Simulation summary

We ran PET-OMat-S (machine-learned potential) on hexagonal Ni2Cu7 (P-62m) and found that its bulk modulus B_0 is 154 GPa.